With SevenNet-0 (machine-learned potential), we obtain for the (010) face of MgZn2O3 in Imm2 (film thickness 19.4 Å) a surface energy σ of 0.9 J/m². Calculations on the (10-10) face of hexagonal close-packed Ni (film thickness 17.2 Å) with DFT-PBE yield a mean distance to the closest neighbouring atom of 2.460 Å, a distance between the top and bottom atomic planes of the slab of 15.55 Å and a shortest interatomic distance of 2.409 Å. Calculations on the (010) face of ordered Hg0.6Zn0.4Se0.2Te0.8 in Cm (film thickness 6.7 Å) with DFT (LDA) yield an ionization potential of 5.3 eV. With DFT-PBEsol, we obtain for HfZr2VN4 in Cmmm a volume per atom of 11 Å³ per atom. Calculations on the (001) surface of LiScO2 in P41212 (6.6 Å film) with rSCAN yield an ionization potential of 5.3 eV. With PET-OMAD-S (machine-learned potential), we obtain for the (010) face of SnSi3CGe3 in Cm (film thickness 11.4 Å) a surface energy σ of 1.1 J/m². Calculations on the (110) surface of rock-salt KCl in Fm-3m (8.8 Å film) with DFT (LDA) yield an ionization potential of 5.8 eV. Experimentally, KCl (Fm-3m) has an ionisation energy of 8.72 eV (photoelectric threshold). With DFT-PBE, we obtain for ordered Zr0.25Ti0.75N in C2/m a near-Fermi-level density of states (DOS, window half-width ≈ 0.4 eV) of 0.419 states/eV per atom. With HSEsol, we obtain for the (110) face of zinc-blende CdS (film thickness 8.3 Å) an electron affinity of 4.1 eV. Experiment gives CdS (P63mc) an electron affinity of 4.5 eV (approximate value). With DFT (LDA), we obtain for a neutral Se interstitial in In2SeS in P-6m2 (under +0.8% of biaxial strain in the (0001) plane, 32-atom cell, from the pure elements) (remark: doubtful: it includes the strain energy of another functional's geometry) a ΔE_f of 1.3 eV. Calculations on the (110) face of MnZn in Pm-3m (film thickness 10.4 Å) with DFT-PBEsol yield a computed band gap E_g of 0.0 eV. With HSE06@PBE, we obtain for ordered Zn0.25Cd0.75Se in P-43m a computed largest eigenvalue gap in the neighborhood of the Fermi level of 1.498 eV and a computed energy separation between the highest filled and lowest empty states of 1.498 eV. Calculations on a neutral silver-site vacancy (V(Ag)) in Ag2CdO4 in I41/amd (pure-element reservoirs, 28-atom supercell) with PBEsol+D3(BJ) (remark: doubtful: it includes the strain energy of another functional's geometry) yield a ΔE_f of 4.2 eV. With PET-OMAD-S+D3(BJ) (machine-learned potential), we obtain for ordered Bi4Te1.5Se1.5 in C2/m a volume per atom of 30 Å³ per atom. Calculations on hafnium-site molybdenum (Mo(Hf)) in HfZrC in Pmn21 (1/8 substitution) with DFT-PBE yield a near-Fermi-level density of states (DOS, window half-width ≈ 0.4 eV) of 0.602 states/eV per atom. Calculations on an ultrathin sheet of Sn2GeSe6 in C2/m (1 monolayer) with DFT-r2SCAN yield an electron affinity of 5.5 eV. With PET-OMat-S (machine-learned potential), we obtain for the (100) face of MoPtNi in Imm2 (film thickness 4.0 Å) a surface energy σ of 2.3 J/m². With DFT-PBEsol, we obtain for the (100) face of Ga3SbS4 in I4/mmm (film thickness 13.5 Å) a mean distance to the closest neighbouring atom of 2.580 Å, a distance between the top and bottom atomic planes of the slab of 10.92 Å and a shortest interatomic distance of 2.527 Å. Calculations on the (001) face of TaAsP in P2/m (film thickness 12.0 Å) with DFT-PBE yield a WF of 3.8 eV. Calculations on TiSiN2S in Cm with DFT-PBE yield a low-frequency dielectric constant of 16. With DFT (LDA), we obtain for Fe2AsI in P4mm a near-Fermi-level density of states (DOS, window half-width ≈ 0.2 eV) of 0.524 states/eV per atom, a mean Fermi speed of 3.516 10⁵ m/s, an electron spin polarization in an energy window around E_F of 4.34 % and a highest spin magnetic moment among all atomic sites of 2.455 μB. Calculations on the (10-10) surface of 4H-SiC in P63mc (5.3 Å film, hydrogen-capped) with DFT-PBEsol yield an electron affinity of 2.0 eV. Calculations on the (11-20) face of MgRuN2 in R3m (film thickness 4.9 Å) with DFT-PBEsol yield a near-Fermi-level density of states (DOS, window half-width ≈ 0.2 eV) of 0.764 states/eV per atom. With DFT (LDA), we obtain for MoSeTe in P63mc a CBM effective mass of 0.53 mₑ.